Calculated properties

With r2SCAN with HSE06 band edges, we obtain for Mg on Hf's site in HfO2 in P42/nmc (in the growth that favours it most, with chemical potentials relative to the elements of -4.85 eV for Mg and -9.07 eV for Hf) (remark: not checked against measurements) a formation energy at the VBM for charge state +2 of 0.95 eV, a formation energy at the VBM for charge state +1 of 1.92 eV, a formation energy at the VBM for charge state 0 of 2.69 eV, a formation energy at the VBM for charge state -1 of 4.67 eV, a formation energy at the VBM for charge state -2 of 5.59 eV and a formation energy ΔE_f with the Fermi level at the center of the bandgap of -0.77 eV.

With HSE06, we obtain for vanadium (V, which isn't a vacancy) on Ca's site in CaF2 in Fm-3m (with the pure elements as reservoirs) (remark: a hybrid suits this metal reservoir poorly; not checked against measurements) a formation energy at the VBM for charge state -1 of 11.95 eV.

With r2SCAN with HSE06 band edges, we obtain for As at an interstitial site in ordered Hf0.5Zr0.5O2 in Cmmm (growth conditions chosen to minimise the dopant's formation energy, As chemical potential 0 eV referenced to the element) (remark: a lower state may be missing; the guest may have taken a host atom's site; not checked against measurements) a formation energy at the VBM for charge state +3 of -4.51 eV and a formation energy ΔE_f with the Fermi level at the center of the bandgap of 3.44 eV.

Calculations on a Be-for-Zr substitution in monoclinic zirconia (optimal growth conditions for doping, Be at -4.85 eV and Zr at -9.04 eV on a chemical-potential scale where the pure elements are 0) with r2SCAN with HSE06 band edges (remark: not checked against measurements) yield a formation energy at the VBM for charge state +2 of 2.36 eV, a formation energy at the VBM for charge state +1 of 3.17 eV, a formation energy at the VBM for charge state -2 of 6.98 eV and a formation energy ΔE_f with the Fermi level at the center of the bandgap of 1.77 eV.